DFT results

At the DFT (PBEsol) level, La₁₂AlSn₃ [P4/mmm] shows a density of states within about 0.4 eV of the Fermi level of 1.172 states/eV per atom.

According to DFT (PBEsol), RbNaCdTe₂ [Cccm] has a lattice constant a of 6.792 Å, a lattice constant b of 15.18 Å, a lattice constant c of 6.737 Å, a density of 4.554 g/cm³, a mean distance to the nearest neighbour of 3.101 Å and a mean distance from Te to its 4 nearest neighbours of 2.975 Å.

According to DFT (r2SCAN), Ga substituting for Sn in ZrSnS3Se [Imm2] (1 in 4) has a substitution energy of 0.26 eV.

According to DFT (PBEsol), a neutral Cu vacancy (next to 3 Ag, 2 Au and 3 Sn) in Au₄AgCu₂Sn₅ [P3m1] (cell size N_atoms = 36) has a density of states within about 0.4 eV of the Fermi level of 0.392 states/eV per atom.